cubic magnesia (Fm-3m), Au_Mg center, in the q = -1 charge state; r2SCAN + T-matrix (remark: not checked against measurements; the defect's scattering is probably a little low; a weak resonance can come from the cell's size); ν_res for phonon scattering: 1.8 THz
zinc-blende gallium(III) arsenide, P_Ga center, charge-neutral; HSE06 (partly with r2SCAN force constants) + T-matrix (remark: not checked against measurements; from a small supercell, whose images affect the defect strongly; the force constants are rough); ν_res for phonon scattering: 1.3 THz
diamond (carbon), Gd_C center, in the q = -1 charge state; HSE06 (partly with r2SCAN force constants) + T-matrix (remark: not checked against measurements; from a small supercell, whose images affect the defect strongly); ν_res for phonon scattering: 3.2 THz
cubic BAs (F-43m), Sn on B's site, charge +1; r2SCAN + T-matrix (remark: not checked against measurements); ν_res for phonon scattering: 3.0 THz
4H-carborundum, La_C center, 4H polytype, hexagonal C site, charge state -1, La relaxed off-center; r2SCAN + T-matrix (remark: not checked against measurements; the defect's scattering is probably a little low; a weak resonance can come from the cell's size); ν_res for phonon scattering: 3.5 THz
cubic indium(III) arsenide (F-43m), Ge_In center, in the q = +1 charge state; HSE06 (partly with r2SCAN force constants) + T-matrix (remark: not checked against measurements; the defect's scattering is probably a little low; a weak resonance can come from the cell's size); ν_res for phonon scattering: 2.5 THz
wurtzite aluminium nitride (P6₃mc), Ru_Al center, in the q = +1 charge state; r2SCAN + T-matrix (remark: not checked against measurements; the defect's scattering is probably a little low; a weak resonance can come from the cell's size); ν_res for phonon scattering: 2.8 THz
diamond cubic Si (Fd-3m), H on Si's site, charge +1, H relaxed off the site, like an interstitial beside a vacancy; PBEsol (partly with r2SCAN force constants) + T-matrix (remark: not checked against measurements; from a small supercell, whose images affect the defect strongly; rough, as an atom is too loosely held to be harmonic; sensitive to a small gap between the defect's levels); ν_res for phonon scattering: 1.2 THz
zinc-blende GeSi, V_Si, ordered model, q = +2; r2SCAN + T-matrix (remark: not checked against measurements; the change in the bonds probably reaches beyond the atoms calculated; the real, disordered material conducts heat much less well; a lower structure may have been missed; this charge state may not be the stable one; rough, as an atom is too loosely held to be harmonic; sensitive to a small gap between the defect's levels); ν_res for phonon scattering: 1.4 THz
sapphire (aluminium oxide), Hf_Al center, in the q = +1 charge state; HSE06 (partly with r2SCAN force constants) + T-matrix (remark: not checked against measurements; the defect's scattering is probably a little low; a weak resonance can come from the cell's size); ν_res for phonon scattering: 3.5 THz
cubic gallium(III) phosphide, V_P, in the q = +1 charge state; r2SCAN + T-matrix (remark: not checked against measurements; the defect's scattering is probably a little low; a weak resonance can come from the cell's size; a lower structure may have been missed; this charge state may not be the stable one; rough, as an atom is too loosely held to be harmonic); ν_res for phonon scattering: 0.87 THz
beta-trisilicon tetranitride, Sc_Si center, in the q = -1 charge state; PBEsol (partly with r2SCAN force constants) + T-matrix (remark: not checked against measurements; the defect's scattering is probably a little low; a weak resonance can come from the cell's size; this method makes the pure crystal's conductivity far too high); ν_res for phonon scattering: 4.6 THz
zinc-blende CdTe (F-43m), Zn on Cd's site, neutral; PBEsol (partly with r2SCAN force constants) + T-matrix (remark: not checked against measurements; a lower structure may have been missed; this charge state may not be the stable one); ν_res for phonon scattering: 1.6 THz
cubic indium(III) phosphide (F-43m), Bi_P center, charge-neutral; r2SCAN + T-matrix (remark: not checked against measurements); ν_res for phonon scattering: 1.2 THz
beta-gallia, Er_Ga center, octahedral Ga site, neutral charge state; r2SCAN + T-matrix (remark: not checked against measurements); ν_res for phonon scattering: 2.0 THz
c-boron monophosphide, Zr_B center, net charge +1, off-centre Zr in the optimised geometry; HSE06 (partly with r2SCAN force constants) + T-matrix (remark: not checked against measurements; from a small supercell, whose images affect the defect strongly); ν_res for phonon scattering: 4.1 THz
zinc-blende AlP (F-43m), Ta on Al's site, neutral, 2 unpaired electrons; PBEsol (partly with r2SCAN force constants) + T-matrix (remark: not checked against measurements; leaves out scattering by the defect's spin or reorientation); ν_res for phonon scattering: 1.9 THz
B4 zinc(II) oxide, La_Zn center, in the q = +1 charge state; PBEsol (partly with r2SCAN force constants) + T-matrix (remark: not checked against measurements; the defect's scattering is probably a little low; a weak resonance can come from the cell's size); ν_res for phonon scattering: 1.5 THz
wurtzite gallium(III) nitride, Sn_Ga center, in the q = +1 charge state; HSE06 (partly with r2SCAN force constants) + T-matrix (remark: not checked against measurements; the defect's scattering is probably a little low; a weak resonance can come from the cell's size); ν_res for phonon scattering: 3.9 THz